- Ga dangling bond (backed by two As and one O) with added O near the interface of Al2O3 on cation-terminated In0.5Ga0.5As(001), In0.5Ga0.5As side, 0.4 Å from interface 1, i.e. the upper (001) face of In0.5Ga0.5As with cation termination meeting Al2O3: hybrid DFT (HSE06) (remark: one site in one model; shallow levels aren't counted; a lower structure may be missing; the passivant also bonds to other atoms; includes a wider rearrangement of the stack) stable charge state q at E_F = E_V (In0.5Ga0.5As) 1 e, favored charge state under n-type-limit conditions, E_F = E_C of In0.5Ga0.5As -1 e